LDA gives tetragonal Sr4Sb2O (space group I4mm, No. 107) (on the lattice of Sr4Bi2O) (remark: doubtful) a mean electronic relative permittivity of 9.665 and a long-wavelength refractive index (mean over directions) of 3.109. HSE12s gives TiW2Ru (space group Immm) a computed band gap of 0.00 eV. HSE06 gives trigonal Li3Lu2ScTe6 (space group P-31m, No. 162) a computed band gap of 1.51 eV. revTPSS gives Sc2GaAl2N5 (space group I-4m2) (on the lattice of In2GaAl2N5) a computed smallest direct gap of 2.322 eV.